Calculated properties

| Crystal | Space group | Case | Functional | Result |
|---|---|---|---|---|
| ZnMgS2 | No. 33 | +1% biaxial strain in the (001) plane, other dimensions held | AM05 | computed band gap 2.75 eV |
| AuCs3Br2 | No. 139 | - | GGA-PBEsol | elastic constant C13 3.23 GPa; elastic constant C33 28.56 GPa; elastic constant C44 2.79 GPa; Poisson's ratio (Hill average) 0.302; longitudinal speed of sound in a polycrystal 2.040 km/s; transverse speed of sound in a polycrystal 1.086 km/s |